monoclinic Sn2SiGe3 (Cm, No. 8) / GGA-PBE / formation energy from the elements: 0.1 eV per atom
hexagonal MgSnN2 (magnesium tin nitride) (P-6m2, No. 187), neutral tin vacancy, 32-atom supercell / GGA-PBEsol / density of states within about 0.4 eV of the Fermi energy: 0.542 states/eV per atom
tetragonal AlCuCoMn (P4mm, No. 99) / SevenNet-l3i5 (machine-learned potential) (remark: not the ground state) / bulk modulus B0: 133 GPa
monoclinic Ga3Al3As4Sb2 (Cm, No. 8) / r²SCAN / D_calc: 4.649 g/cm³ / average nearest-neighbour interatomic distance: 2.488 angstrom / unit-cell parameter a: 7.144 angstrom / lattice constant b: 12.37 angstrom / cell parameter along the c axis: 7.143 angstrom / conventional unit-cell parameter β: 109.5 degrees
orthorhombic NbZr2CN2 (010) surface (Imm2, No. 44), d_slab = 9.1 Å / r2SCAN+rVV10 / computed band gap: 0.0 eV
trigonal GaIn2SbAs2 (11-20) surface (P3m1, No. 156), d_slab = 6.6 Å / HSEsol / electron affinity: 4.4 eV
trigonal TaSiC2 (P3m1, No. 156), substitutional vanadium impurity at the tantalum site, on 1 of 9 sublattice sites / PET-OMat-S (machine-learned potential) / energy of substitution: 0.0 eV
B1 hafnium nitride / GGA-PBEsol / density of states within about 0.4 eV of the Fermi energy: 0.293 states/eV per atom